Simulation summary

[HSE] cubic BAs, As-H pair (As_B–H_i): binding energy (positive if they attract) (As_B(+1) + H_i(0) → As_B–H_i(+1)) = 1.73 eV, binding energy (positive if they attract) (As_B(+1) + H_i(-1) → As_B–H_i(0)) = 1.13 eV, binding energy (positive if they attract) (As_B(0) + H_i(-1) → As_B–H_i(-1)) = 0.74 eV
[HSE] orthorhombic Ca2FeGaO5(010) slab (Pnma), terminated by half a plane of O, with Ca beneath, from the bulk band edges: ionization potential = 5.20 eV
[r2SCAN with HSE06 band edges] BaWTeO5F2 (P21/c), O vacancy, site 4e at 0.29 0.51 0.41, in the growth that favours it most (remark: further charges may be stable): formation energy with Fermi level at valence band top (charge +2) = -3.53 eV, formation energy with Fermi level at valence band top (charge +1) = -0.62 eV, formation energy with Fermi level at valence band top (charge 0) = 1.59 eV
[r²SCAN] V2CP MAX phase: volume = 11.0 Å³ per atom
[r²SCAN] monoclinic ZrNbCo2(10-1) slab (P21/m), Co-terminated, with Zr beneath: tensile surface stress averaged over directions = 1.3 N/m
[r2SCAN with HSE06 band edges] parawollastonite (CaSiO3) (P21/c), P on Si's site, site 4e at 0.23 0.16 0.91, in the growth that favours it most: formation energy with Fermi level at valence band top (charge +1) = -3.20 eV, formation energy with Fermi level at valence band top (charge -1) = 7.12 eV
[HSE] 4H-SiC (P63mc), O-S pair (O_C–S_C): metastable transition level above valence band (+3/+2) = 0.47 eV, metastable transition level below conduction band (+3/+2) = 2.67 eV
[r2SCAN with HSE06 band edges] rutile TiO2 (P42/mnm), interstitial C: zero phonon line (hole capture at charge +3) = 3.09 eV, relaxation energy (hole capture at charge +3) = 0.77 eV, mean phonon energy (hole capture at charge +3) = 87 meV, lower bound on the Huang Rhys factor (hole capture at charge +3) = 8.9, classical barrier to nonradiative capture (hole capture at charge +3) = 1.75 eV, emission peak if radiative (hole capture at charge +3) = 2.32 eV
[r²SCAN] cubic CaAu5(100) slab (F-43m), terminated by half a plane of Au, with 2 Au beneath: surface energy = 0.86 J/m²
[r²SCAN] FeCoP (Pnma), (210) surface, ending in P over Fe: surface energy = 1.65 J/m²
[r2SCAN with HSE06 band edges] monoclinic Y4C7 (P21/c), C vacancy defect, 4e site (0.21, 0.12, 0.95) (remark: further charges may be stable): emission width at 300 K (electron capture at charge +3) = 0.32 eV
[r2SCAN with HSE06 band edges] pyrochlore Sc2Si2O7 (Fd-3m), native Sc interstitial (remark: further charges may be stable): zero phonon line (hole capture at charge +2) = 3.78 eV, relaxation energy (hole capture at charge +2) = 0.68 eV, mean phonon energy (hole capture at charge +2) = 85 meV, lower bound on the Huang Rhys factor (hole capture at charge +2) = 8.1, classical barrier to nonradiative capture (hole capture at charge +2) = 3.51 eV, emission peak if radiative (hole capture at charge +2) = 3.10 eV
[r2SCAN+rVV10] W0.85Pt0.15Se2 (P63/mmc), random alloy (remark: The cell didn't keep the structure that is given, since its atoms moved up to 1.4 Å from their sites, so its values are those of a distorted form): volume = 21.4 Å³ per atom
[HSE] orthorhombic Mg3HgS4 (Pmn21), S vacancy defect, 4b site (0.24, 0.34, 0.13) (remark: further charges may be stable): transition level above valence band (+2/0) = 1.77 eV, transition level below conduction band (+2/0) = 1.46 eV
[HSE] orthorhombic ZnBeS2(100) slab (Pna21), ZnBeS2-terminated, with ZnBeS2 beneath, from the bulk band edges: electron affinity = 2.21 eV
[r2SCAN with HSE06 band edges] beta-Ge3N4 (P63/m), Cr on Ge's site, in equilibrium with the phases into which the crystal would decompose: formation energy with Fermi level in mid gap = 1.28 eV